Compound & Space group & System & Method & Seebeck coefficient S at T = 900 K and doping concentration 1e+18 cm⁻³ [μV K⁻¹] & Seebeck coefficient S at T = 900 K and doping concentration 1e+19 cm⁻³ [μV K⁻¹] & Seebeck coefficient S at T = 900 K and doping concentration 1e+20 cm⁻³ [μV K⁻¹] & Seebeck coefficient S at T = 900 K and doping concentration 1e+21 cm⁻³ [μV K⁻¹] \\
\hline
alpha-KNO$_{3}$ & Pnma, no. 62 & negative charge carriers (e⁻) & r2SCAN with spin–orbit coupling & -742 & -544 & -347 & -164 \\